## monoclinic CsTlSnSe2 (C2/m)
r²SCAN+rVV10 results
hole mass (at 9° from c): 0.82 m_e
hole mass (along b): 1.2 m_e
hole mass (at 9° from the normal to the bc plane): 4.0 m_e

## pseudobrookite Ga2TiO5
r2SCAN meta-GGA results
hole mass (along c): 1.1 m_e
hole mass (along a): 1.3 m_e
hole mass (along b): 3.2 m_e

## RaCuSi2O6 (I4/mmm)
r2SCAN meta-GGA results
hole mass (in the ab plane): 12 m_e

## triclinic Ba4VN4 (P-1)
r2SCAN meta-GGA results
hole mass (at 16° from b): 0.44 m_e
hole mass (at 15° from [1−11]): 2.5 m_e
hole mass (at 22° from the normal to the bc plane): 4.2 m_e

## tetragonal AgAlSe2 (P42/m)
r²SCAN+rVV10 results
hole mass (in the ab plane): 1.1 m_e
hole mass (along c): 0.41 m_e

## tetragonal Zn2TeSe (I-42d)
r²SCAN+rVV10 results
hole mass (in the ab plane): 0.61 m_e
hole mass (along c): 0.56 m_e

## C4H10N4Na2O7 (P-1)
r²SCAN+rVV10 results
hole mass (at 3° from a): 11 m_e

## Na4Cu(P3O9)2·4H2O (P-1)
r2SCAN meta-GGA results
hole mass (at 8° from the normal to the bc plane): 45 m_e